Formula & System & Theory & Remark & Result \\
\hline
hydroxylated ($\bar{1}$11) surface of monoclinic HfO$_2$ with 2.3 terminal and 2.3 bridging OH groups per nm² & surface O atom (bonded to 2 H and Hf; donating an H bond to O; 0.1 Å above the adsorbate-free surface's top heavy atom) beside reacted SF4 (split into F3S (on O) and F (on Hf)), coverage 0.76 per nm² & HSE06 ΔSCF on r2SCAN+rVV10 geometries & its lab check passed, but had no case like this; other products may be lower & O 1s BE (vs. E$_{vac}$ of the adsorbate-free surface, one-point calibration to experiment) 538.96 eV; O 1s BE shift from the substrate signal 3.77 eV \\
silanol-terminated SiO$_2$ (α-cristobalite, (101) face) with 4.9 single ≡Si–OH sites per nm² & O atom (in a molecule with no bond to the surface; bonded to C and P; one of 3 alike) of intact adsorbed PO(OMe)3, coverage 0.61 per nm² & r2SCAN ΔSCF on r2SCAN+rVV10 geometries & its lab check passed, but had no case like this & O 1s BE (vs. E$_{vac}$ of the adsorbate-free surface, one-point calibration to experiment) 539.34 eV; O 1s BE shift from the substrate signal 1.37 eV; O 1s BE shift from the substrate line (initial-state part only) 1.12 eV; final-state component of the O 1s CLS (referenced to the substrate line) 0.25 eV \\